First-principles data

compound  symmetry  system  theory  remark  result
WNbGe2Si2  P4mm, no. 99  neutral Si-site vacancy (V_Si) (next to 1 Ge, 1 Nb, 4 Si and 4 W), simulation box of 24 atoms  MS-B86bl  -  N(E) within ~0.4 eV of EF 0.382 states/eV per atom
B11 AgTi  -  Fe atom occupying an Ag lattice site (Fe_Ag), on 1 of 16 sublattice sites  HSE06  doubtful  substitution energy E_sub 0.60 eV
PdAl3  Pnma  -  PBEsol  -  ΔEf -0.50 eV/atom
Sc4GeO8  C2/m, no. 12  (100)-oriented surface, thickness t = 10.1 Å  r2SCAN+D3(BJ)-ATM  -  surface energy 1.45 J m⁻²